beta-MoZnO₄ was studied in derived from HSE06, and from the study of self-trapping (r²SCAN+rVV10, with the carrier's self-interaction removed), with any spin-orbit correction, where its calculated bandgap with any SOC correction, minus the depth of the hole polaron level equals 2.17 eV.